DFT results

ordered Sn₀.₁₂₅Ge₀.₈₇₅B₃ (Cm) was studied in r2SCAN with the gap of HSE06, with independent particles, where its maximum principal index of refraction at λ = 1550 nm equals 3.37. LiHfPtGa (F-43m) was studied in r2SCAN with the gap of HSE06, with independent particles, where its maximum principal index of refraction at λ = 1550 nm equals 3.92. CuAsS₂ (Pnma) was studied in r2SCAN+rVV10 with the gap of HSE06, with independent particles, where its maximum principal index of refraction at λ = 1550 nm equals 3.64. HgW₂Se₄ (P-3m1) was studied in r2SCAN+rVV10 with the gap of HSE06, with independent particles, where its maximum principal index of refraction at λ = 1550 nm equals 4.17. Within r2SCAN with the gap of HSE06, with independent particles, AgCuSb₂Se₄ (P-1) is found to have a maximum principal index of refraction at λ = 1550 nm of 3.88. Within r2SCAN+rVV10 with the gap of HSE06, with independent particles, Ga3WMo3Se11 (P321) is found to have a maximum principal index of refraction at λ = 1550 nm of 3.42. BeSe (P63/mmc) was studied in r2SCAN with the gap of HSE06, with independent particles, where its maximum principal index of refraction at λ = 1550 nm equals 3.27. Li₂HfTaIrPtGa₂ (R3m) was studied in r2SCAN with the gap of HSE06, with independent particles, where its maximum principal index of refraction at λ = 1550 nm equals 4.00. Within r2SCAN+rVV10 with the gap of HSE06, with independent particles, Zn₆GaAlSb₄Te₅ (P2₁) (gap: HSE06, wavelength: 1550, height: 310) is found to have a maximum principal index of refraction at λ = 1550 nm of 3.16. Within r2SCAN with the gap of HSE06, with independent particles, Ga₃Mo₄Se₁₁ (P321) is found to have a maximum principal index of refraction at λ = 1550 nm of 3.25. Within r2SCAN with the gap of HSE06, with independent particles, OsBeGe (Fdd2) is found to have a maximum principal index of refraction at λ = 1550 nm of 4.51. Within r2SCAN+rVV10 with the gap of HSE06, with independent particles, YAsO₃ (P2₁/c) (gap: HSE06, wavelength: 1550, height: 310) is found to have a maximum principal index of refraction at λ = 1550 nm of 2.06. Within r2SCAN with the gap of HSE06, with independent particles, AgCuCdSiSe4 (I-4) is found to have a maximum principal index of refraction at λ = 1550 nm of 2.72. Ga₃Mo₄Se₁₀S (P321) was studied in r2SCAN+rVV10 with the gap of HSE06, with independent particles, where its maximum principal index of refraction at λ = 1550 nm equals 3.43. Within r2SCAN with the gap of HSE06, with independent particles, Ta₂Ir₂GaAs (I-42d) is found to have a maximum principal index of refraction at λ = 1550 nm of 4.06. Ga₃W₂Mo₂Se₁₁ (C2) (gap: HSE06, wavelength: 1550, height: 310) was studied in r2SCAN+rVV10 with the gap of HSE06, with independent particles, where its maximum principal index of refraction at λ = 1550 nm equals 3.39. Within r2SCAN+rVV10 with the gap of HSE06, with independent particles, AgAsS₂ (Cc) is found to have a maximum principal index of refraction at λ = 1550 nm of 3.55. AgGeSbSe₃ (P2₁/c) was studied in r2SCAN with the gap of HSE06, with independent particles, where its maximum principal index of refraction at λ = 1550 nm equals 3.12. magnesium tetraboride (Pnma) was studied in r2SCAN with the gap of HSE06, with independent particles, where its maximum principal index of refraction at λ = 1550 nm equals 3.53. ordered CdGeTe₁.₅Se₀.₅ (R3m) was studied in r2SCAN+rVV10 with the gap of HSE06, with independent particles, where its maximum principal index of refraction at λ = 1550 nm equals 4.28. Within r2SCAN+rVV10 with the gap of HSE06, with independent particles, In4Te7Se3 (Pm) is found to have a maximum principal index of refraction at λ = 1550 nm of 3.70.